Computed values

compound	space group	system	method	remark	²⁹Si isotropic hf coupling (Axx + Ayy + Azz)/3 [MHz]	²⁹Si anisotropic hyperfine parameter b (with A∥ = a + 2b) [MHz]
3C-SiC	F-43m	O on C's site next to a vacancy of Si, 3C polytype, charge -1, spin 1/2, about Cs symmetry, nucleus: Si with 4 C at 1.88 to 1.89 Å, 4.63 Å from the atom with the most spin, mean of 2 alike	r2SCAN on HSE06 geometries	the isotropic part lacks core polarization	-5.87	-1.14
diamond cubic Si	Fd-3m	Ta on Si's site, charge -1, spin 1, about Td symmetry, nucleus: Si with 3 Si at 2.34 Å and 1 Ta at 2.49 Å, 2.49 Å from the atom with the most spin, mean of 4 alike	r2SCAN on HSE06 geometries	the isotropic part lacks core polarization	24.0	0.41